Computed values

Crystal	Case	Method	Remark	Initial-state O 1s binding energy relative to the average for oxygen in the defect-free film [eV]	Initial-state ΔBE(O 1s) vs. the same atom without the defect [eV]
amorphous InGaZnO4 (cooled at 270 K/ps)	O atom (bonded to 1 In, 2 Ga and 1 Zn; to 1 In, 1 Ga and 1 Zn without the defect; 3.20 Å from the defect) at an O vacancy (charge 0; the missing O was bonded to 1 In, 1 Ga and 2 Zn; nearest metals Zn at 1.7 Å, Zn at 1.7 Å, Ga at 1.7 Å, In at 2.4 Å and In at 3.4 Å)	r2SCAN	not checked against measurements; a learned potential made the glass; includes a lasting rearrangement of the glass; with the core hole its sign may differ	-0.01	-0.23